According to r2SCAN+rVV10, a shorted capacitor of wurtzite Al0.67Sc0.33N (0001) between Mo(110) electrodes (8 cation planes thick, ordered alloy with zigzag chains of the rarer cation, bcc Mo strained to fit the film, abrupt single-domain model, with Ru in place of the metal of the electrode's first plane at its top interface, polarized toward the top interface) (remark: not checked against measurements; an electrode reconstructed) has an out-of-plane electric field in the film (negative when opposite to the polarization) of 1.4 MV/cm.

According to LDA on r2SCAN+rVV10 geometries, (001)-oriented polar orthorhombic Hf0.5Zr0.5O2 (space group Pca2_1) between short-circuited (110)-oriented tungsten electrodes (8 cation planes thick, ordered alloy, bcc W strained to fit the film, abrupt single-domain model, polarization counted from cubic fluorite, with Mo in place of all the outermost cations and 1 O added for each outermost cation at its top interface, polarized toward the top interface) (remark: not checked against measurements) has an out-of-plane electric field in the film (negative when opposite to the polarization) of 3.3 MV/cm.